{"formula": "rhombohedral Cd8SSeTe6", "sg": "R3m, #160", "case": "neutral cadmium interstitial (Cd(i)), 48-atom supercell, referenced to the pure elements", "xc": "HSE06 hybrid DFT", "remark": "doubtful: it includes the strain energy of another functional's geometry", "energy of formation [eV]": 1.95}
{"formula": "monoclinic Pd5Se (100) surface", "sg": "C2/m, #12", "case": "3.8 Å thick", "xc": "r2SCAN meta-GGA", "mean NN distance [Å]": 2.599, "separation of the film's two opposite outermost atomic planes [Å]": 2.474, "closest atom–atom distance [Å]": 2.580}